Simulation summary

DFT-PBEsol predicts that Li$_{4}$TaBiV$_{2}$O$_{12}$ in R3, #146 (biaxially strained by +2.4% in the (0001) plane) has a calculated VBM–CBM gap of 1.44 eV. HSE06@PBE predicts that zinc-blende ZnSe in F-43m (+2.4% uniaxial strain along [110], other dimensions held) has a calculated E$_{g}$ (direct) of 2.191 eV. Measurements on unstrained ZnSe (F-43m) find a band gap of 2.8 eV (0 K).